First-principles data

the reaction MoCl4* → MoCl3* + Cl* on Mo(110) precovered with 14.3 Al per nm², 1.12 nm² cell / rev-vdW-DF2 (remark: further bonds break past the saddle) / transition-state Mo–Cl bond length for the bond being broken 3.57 Å / modulus of the imaginary harmonic frequency of the transition structure on a rigid slab 56 cm-1 / net adsorbate charge at the transition state from Bader analysis -3.40 e / zero-point energy correction to the forward activation energy -0.02 eV